Compound	Symmetry	Theory	Result
TiVMoB7	R-3m	DFT (PBEsol)	average linear CTE at 300 K from full quasi-harmonic PBEsol calculations 5.3 10⁻⁶/K; PBEsol percentage of the other modes' thermal expansion cancelled at 300 K by phonons that stiffen on expansion 0.0 %
ZnGa2GeN4	I-4	DFT (PBEsol)	average linear CTE at 300 K from full quasi-harmonic PBEsol calculations 4.2 10⁻⁶/K; proportion of the positive thermal expansion contribution cancelled by negative-Grüneisen phonons at 300 K in PBEsol 3 %
Sc4Pt7Ga6	Im-3m	DFT (PBEsol)	average linear CTE at 300 K from full quasi-harmonic PBEsol calculations 10.9 10⁻⁶/K; PBEsol percentage of the other modes' thermal expansion cancelled at 300 K by phonons that stiffen on expansion 0.0 %
perovskite YGaO3	-	PBEsol, fully quasi-harmonic	average linear CTE at 300 K from full quasi-harmonic PBEsol calculations 9.3 10⁻⁶/K
KRh2GeP	Pnma	PBEsol, fully quasi-harmonic	average linear CTE at 300 K from full quasi-harmonic PBEsol calculations 20.7 10⁻⁶/K
Li4Mg3HgAs4	P-43m	PBEsol, fully quasi-harmonic	average linear CTE at 300 K from full quasi-harmonic PBEsol calculations 18.6 10⁻⁶/K
ordered Mg0.25Zn0.75Te	P-4m2	PBEsol, fully quasi-harmonic	average linear CTE at 300 K from full quasi-harmonic PBEsol calculations 7.8 10⁻⁶/K
C14 ZrAl2	P6_3/mmc	DFT (PBEsol)	average linear CTE at 300 K from full quasi-harmonic PBEsol calculations 9.9 10⁻⁶/K; PBEsol percentage of the other modes' thermal expansion cancelled at 300 K by phonons that stiffen on expansion 0.0 %
Li10Ca2O7	P-3m1	PBEsol, fully quasi-harmonic	average linear CTE at 300 K from full quasi-harmonic PBEsol calculations 22.2 10⁻⁶/K
PbLu2Se4	Cmc2_1	DFT (PBEsol)	average linear CTE at 300 K from full quasi-harmonic PBEsol calculations 12.7 10⁻⁶/K; proportion of the positive thermal expansion contribution cancelled by negative-Grüneisen phonons at 300 K in PBEsol 1 %
LaPd2Al3	C2/m	DFT (PBEsol)	average linear CTE at 300 K from full quasi-harmonic PBEsol calculations 12.2 10⁻⁶/K; proportion of the positive thermal expansion contribution cancelled by negative-Grüneisen phonons at 300 K in PBEsol 0.0 %
YCuSi	P63/mmc	DFT (PBEsol)	average linear CTE at 300 K from full quasi-harmonic PBEsol calculations 9.2 10⁻⁶/K; PBEsol percentage of the other modes' thermal expansion cancelled at 300 K by phonons that stiffen on expansion 11 %
Ac2Ti2As2O3	I4/mmm	PBEsol, fully quasi-harmonic	average linear CTE at 300 K from full quasi-harmonic PBEsol calculations 8.6 10⁻⁶/K
Y3Sc2Al5B20	Cmmm	DFT (PBEsol)	average linear CTE at 300 K from full quasi-harmonic PBEsol calculations 7.5 10⁻⁶/K; proportion of the positive thermal expansion contribution cancelled by negative-Grüneisen phonons at 300 K in PBEsol 0.0 %
β-SbO2	C2/c	PBEsol, fully quasi-harmonic	average linear CTE at 300 K from full quasi-harmonic PBEsol calculations 9.9 10⁻⁶/K
TiPt	Pnma	DFT (PBEsol)	average linear CTE at 300 K from full quasi-harmonic PBEsol calculations 7.9 10⁻⁶/K; proportion of the positive thermal expansion contribution cancelled by negative-Grüneisen phonons at 300 K in PBEsol 0.0 %